HSE06 ΔSCF predicts that a Si atom (bonded to 3 O at 1.65 to 1.75 Å and 1 Hf at 2.68 Å; 1.4 Å from the defect's centre; 0.3 Å into the amorphous SiO2 from the interface) at an O vacancy (charge -2; 0.3 Å into the orthorhombic Hf0.5Zr0.5O2 from the interface) in a stack of orthorhombic Hf0.5Zr0.5O2(100) on amorphous SiO2 (remark: atoms' shifts narrowly missed their lab check; one small model of the interface; the alloy is an ordered stand-in; the frozen core made Si's shifts 12% too large in test molecules) has a ΔBE(Si 2p) vs. the interior mean of defect-free amorphous SiO2 of -2.95 eV.